Simulation summary

rhombohedral Rb₄STe (#166)
functional: r²SCAN
electron effective mass: 0.33 electron masses

rhombohedral AlZnPSe (#160)
functional: GGA-PBEsol
formation energy: -0.6 eV per atom

orthorhombic InSbS₃ (#31)
functional: HSE06+D3(BJ)
calculated band gap: 1.4 eV

monoclinic Sc₂Sr₂O₅ (#12)
functional: GGA-PBEsol
calculated band gap: 3.3 eV